Crystal & Symmetry & Case & Functional & Remark & Result \\
\hline
interstitial H in a non-crystalline In-Ga-Zn mixed oxide (In:Ga:Zn = 2:1:1 by moles of metal) & - & 171-atom supercell, sample 5 & HISS + transition-state theory with r2SCAN prefactors & a learned potential made the glass; the activation energy is too high, to judge by measurements & activation energy of the defect's diffusivity (charge +1, 100 to 400 °C) 1.64 eV; log10 of the diffusivity's Arrhenius prefactor in cm²/s (charge +1, 100 to 400 °C) -1.5 \\
Si–O bond cleavage in Si(OH)$_{3}$-OSi(OH)$_{3}$ (SiO$_{2}$ cluster model) by OH⁻ and N(CH$_{3}$)$_{4}$⁺ in aqueous solution & - & explicit solvation by 3 extra waters, 1 molar etchant in preassociated form, associative channel & ωB97M-V/C-PCM//B3LYP-D4 & this method missed its lab check; the change with temperature is unreliable & log10 of the Eyring rate per bond in s⁻¹ (80 °C, 1 mol/L of preassociated etchant) 4.3 \\
WCl$_{5}$ adsorbed on freestanding monolayer h-BN & - & coverage 0.74 × 10¹⁴ cm⁻², molecular state & r2SCAN+rVV10 & - & shortest nonbonded distance from adsorbate W to surface N 3.88 Å; largest change in W-Cl bond length on adsorption 0.055 Å \\
gas-phase dissociation BF3(OMe2) → BF3 + Me2O & - & - & CCSD(T)//ωB97X-D3(BJ) & not checked against measurements & bond dissociation energy at 0 K 0.61 eV \\
SiO$_{2}$(101) (α-cristobalite, single SiOH: 4.9 nm⁻²) & - & S atom (in C2H7HfO2S; bonded to H and Hf; accepting an H bond from O) of the adsorbed product of the step O-Hf(OMe)3* + H2S → O-Hf(OMe)2(SH)* + MeOH (earlier: Hf(OMe)4 monomer binds at O-H and loses OMe as MeOH), areal coverage of 0.61 per square nanometer & HSE06 ΔSCF on r2SCAN+rVV10 geometries & its lab check passed, but had no case like this; the product may have lower forms & core-level S 2p3/2 binding energy (from the vacuum level of the adsorbate-free surface, calibrated to one measured line) 168.04 eV \\
O vacancy holding one H in amorphous In-Zn oxide (In:Zn = 1:2) & - & charge +1, with H bonded to Zn at 1.68 Å, In at 1.87 Å, Zn at 1.97 Å, and 2.46 Å from the nearest O & DFT-r2SCAN & a learned potential made the glass; this method's wavenumbers just missed their lab check & highest harmonic wavenumber of H 1567 cm-1; Bader charge of H -0.43 e \\
amorphous In-Ga-Zn oxide (In:Ga:Zn = 1:3:6) & - & Zn atom (bonded to 5 O; 3.51 Å from the defect) at an O vacancy holding one H (charge -1; as H on metal; the missing O was bonded to 1 In, 1 Ga and 2 Zn; nearest metals Ga at 1.9 Å, Zn at 2.0 Å, Zn at 2.3 Å, In at 2.9 Å and Zn at 3.5 Å) & HSE06 on r2SCAN geometries & such values missed their lab check; a learned potential made the glass; it may ionize in a larger cell; metals trap two of the electrons, and in HSE06 such forms are almost never as stable as charge +1 & quadrupole coupling C_Q of ⁶⁷Zn -18.4 MHz \\
elementary step NH$_{3}$* + * → NH$_{2}$* + H* on W(110) & - & - & harmonic transition-state theory on r2SCAN+rVV10//rev-vdW-DF2 & the same calculation in rev-vdW-DF2 missed its lab check on barriers & log10 of the forward rate constant in s⁻¹ (200 °C) 4.9; log10 of the forward rate constant in s⁻¹ (300 °C) 6.1; log10 of the forward rate constant in s⁻¹ (400 °C) 7.0; log10 of the backward rate constant in s⁻¹ (300 °C, per site at unit coverages) -2.7; log10 of the reaction probability per collision from the gas (300 °C) 0.0 \\
underdense amorphous InGaZnO$_{4}$ of density 5.53 g/cm³ & - & O atom (bonded to 1 In and 2 Ga; 1.73 Å from the defect) at interstitial H (charge -1; as a hydroxyl; nearest metals Ga at 2.6 Å, Ga at 2.7 Å, Zn at 2.8 Å, In at 2.9 Å and In at 3.0 Å) & LAK on r2SCAN geometries & such values missed their lab check; a learned potential made the glass; metals trap two of the electrons, and in HSE06 such forms are almost never as stable as charge +1; includes a lasting rearrangement of the glass & quadrupole coupling C_Q of ¹⁷O -4.16 MHz \\
the reaction CH3N(CH3)CH2C(CH3)O* → CH3N(CH3)CH2C(CH2)O* + H* on Cu(111) & - & - & harmonic transition-state theory on optB88-vdW//rev-vdW-DF2 & the same calculation in rev-vdW-DF2 missed its lab check on barriers & log10 of the forward rate constant in s⁻¹ (200 °C) 3.3; log10 of the forward rate constant in s⁻¹ (300 °C) 4.8; log10 of the forward rate constant in s⁻¹ (400 °C) 5.9; log10 of the backward rate constant in s⁻¹ (300 °C, per site at unit coverages) 8.0; log10 of the reaction probability per collision from the gas (300 °C) -4.9 \\
aqueous cleavage of the Si-O bond of Si-OH at a corner of the cube Si8O12, whose other corners bear H (a cluster model of SiO2) by HF & - & microsolvated by 3 extra waters, 1 mol/L etchant, associative route & ωB97M-V/C-PCM//B3LYP-D4 & this method missed its lab check; the change with temperature is unreliable & log10 of the Eyring rate per bond in s⁻¹ (80 °C, 1 mol/L of etchant) 4.3 \\
aqueous-phase hydrolytic Si–Cl bond scission facilitated by NH$_{3}$ in the Si(SiH$_{3}$)$_{3}$–Cl cluster representing a halogen-etched Si surface & - & microsolvated by 3 extra waters, 1 mol/L etchant, associative route & ωB97M-V/SMD//B3LYP-D4 & this method missed its lab check; the change with temperature is unreliable; rough, as its top isn't a saddle & Gibbs energy barrier at 80 °C (largest rise from the reactants or any minimum reached first) 39.5 kJ/mol; log10 of the Eyring rate per bond in s⁻¹ (80 °C, 1 mol/L of etchant) 7.0 \\
elementary step CHCHCHCHC* + * → CCHCHCHC* + H* on Ru(10-11) & - & - & rev-vdW-DF2 & not checked against measurements & reaction energy (each species adsorbed separately) -0.31 eV \\
OH-terminated m-HfO$_{2}$(-111) (terminal OH: 2.3 nm⁻², bridging OH: 2.3 nm⁻²) & - & surface O atom (bonded to Hf, and to Hf of the adsorbate; accepting an H bond from O; level with the adsorbate-free surface's top heavy atom) beside the adsorbed product of the step O-Hf(C5H5)(NMe2)2* + O3 → O-Hf(C5H5)(NMe2)(NMeCH2-OOOH)* (earlier: HfCp(NMe2)3 binds at O-H and loses NMe2 as HNMe2), areal coverage of 0.76 per square nanometer & r2SCAN+rVV10 & the product may have lower forms & bond length O-Hf 2.04 Å; bond length O-Hf (to the adsorbate) 1.95 Å; hydrogen-bond length from H to its acceptor (accepted from O) 1.72 Å \\
free pair of neutral aluminum and nickel atoms & - & lowest electronic state found, classical scattering, repulsive part of the potential, vs. center-of-mass energy & scalar-relativistic ωB97M-V & not checked against measurements & momentum-transfer cross section (at 100 eV) 2.80 Å²; momentum-transfer cross section (at 300 eV) 1.70 Å²; momentum-transfer cross section (at 1000 eV) 0.825 Å²; momentum-transfer cross section (at 3000 eV) 0.379 Å² \\
gas-phase H-loss channel [AlHF$_{2}$]⁺ → [AlF$_{2}$]⁺ + H & - & - & ωB97M-V//ωB97X-D3(BJ) & not checked against measurements & dissociation energy at 0 K 0.32 eV \\
amorphous SiOₓ with x = 1.5 (modelled as Si44O66) & - & one H2O molecule, at one cell's lowest site, centred 2.69 Å from the nearest atom of the undisturbed glass, closest contact H to O 1.88 Å, at rest & r2SCAN+rVV10 & the glass is a bond-switching model & Bader charge of the molecule 0.01 e; longest bond length in the molecule 0.974 Å; largest displacement of an atom of the glass 0.06 Å; strain energy of the glass 0.06 eV \\
elementary step CHCH$_{2}$CH$_{2}$C* + * → CCH$_{2}$CH$_{2}$C* + H* on Ir(111) & - & - & rev-vdW-DF2 & the saddle has no imaginary mode on a rigid slab & C-H distance in the transition state (breaking bond) 1.31 Å; net Bader charge on the adsorbate in the transition state -0.44 e; zero-point correction to the forward barrier -0.10 eV \\
intermetallic Lu$_{5}$Ir$_{3}$ & P6$_{3}$/mcm, No. 193 & relaxed using the r2SCAN functional & DFT-HSE06 & - & ballistic conductance per area (across the (0001) plane) 0.246 ×10¹⁵ S/m²; ballistic conductance per area (across the (10-10) plane) 0.266 ×10¹⁵ S/m²; ballistic conductance per area (across the (11-20) plane) 0.265 ×10¹⁵ S/m²; ballistic conductance per area (across the (10-11) plane) 0.267 ×10¹⁵ S/m² \\
F at the Al Σ3 (112)[1-10] symmetric tilt GB (fcc) & - & substitutional at the most open Al site, one solute per 0.78 nm² & DFT-r2SCAN & this method missed its lab check; the solute relaxes over 1 Å off that site & segregation energy from a substitutional site in bulk Al (negative if bound) -0.40 eV \\
cubic BAs & F-43m, No. 216 & Mg$_{\mathrm{i}}$ center, at the energy minimum of the migration path & DFT-PBEsol & not checked against measurements & relaxation volume (charge +2, Fermi level at the valence band top) 17.8 Å³; relaxation volume (charge +2, Fermi level at the conduction band bottom) 15.5 Å³ \\
θ-Al2O3 & C2/m & Si on Al's site next to interstitial H, in its lowest form at each charge & DFT-HSE06 & not checked against measurements & lowest principal value of the elastic dipole (positive if it expands the crystal) (charge 0) -4.4 eV; middle principal value of the elastic dipole (positive if it expands the crystal) (charge 0) 2.8 eV; highest principal value of the elastic dipole (positive if it expands the crystal) (charge 0) 5.5 eV \\
tantalum nitride Ta$_{2}$N & P-31m, No. 162 & Mn$_{\mathrm{N}}$ center, most favorable crystallographically distinct site & PBEsol on r2SCAN geometries & not checked against measurements & solution energy (against bulk Mn and N2) 6.94 eV \\
4H-SiC & - & Ag$_{\mathrm{C}}$ center, substitutional 2b site bonded to 4 Si, mean bond length at the site 1.88 Å, chemical-potential limit that minimises the formation energy, μ_Ag − μ_Ag(elemental) = 0 eV, μ_C − μ_C(elemental) = -0.59 eV & r2SCAN with HSE06 band edges & not converged with the cell's size; not checked against measurements & formation energy with Fermi level at valence band top (charge +2) 4.09 eV; formation energy with Fermi level at valence band top (charge -1) 11.08 eV; formation energy with Fermi level at valence band top (charge -2) 14.59 eV \\